optB88-vdW gives SrNa₂SiO₄ in I4̄2m, No. 121 a ΔEf of -2.72 eV atom⁻¹.

PBEsol+DMFT predicts that FeAsS₄ in C2/m, No. 12 (remark: not the ground state) has a largest long-lived d-shell local moment in the paramagnetic state of 1.034 Bohr magnetons, a maximum instantaneous local moment of a d shell of 1.786 Bohr magnetons and a quasiparticle mass renormalization of 2.970.

DFT-PBEsol predicts that InRhTiMg in F4̄3m, No. 216 (remark: doubtful) has an average electronic part of the relative permittivity of 25.06 and a directionally averaged long-wavelength refractive index of 5.006.

SevenNet-0 (machine-learned potential) predicts that Zr2AuCd in P4mm has a volume of 21.2 Å³/atom.

MS-PBEl gives AlNbN₂ in P3m1, No. 156 a ΔEf of -0.80 eV atom⁻¹.

DFT (r2SCAN) predicts that Li₂RbF₃ in I4/mmm, No. 139 has a me* of 0.58 mₑ.

r2SCAN+SOC predicts that MnFr₂Cl₆ in Fm3̄m, No. 225 has a magnetization M of 0.33 μ_B/atom.

DFT-PBEsol predicts that Al₂MgBa₂As₄ in C2/m, No. 12 has a bulk elastic modulus of 49 GPa.